Simulation summary

At the DFT-PBEsol level, Ga3AlP2Sb2 (P3m1) (on the lattice of Ga3AlP2As2) shows a mean nearest-neighbour (NN) spacing of 2.367 angstrom and a mean bond length between the Sb site and its 4 nearest neighbours of 2.491 angstrom.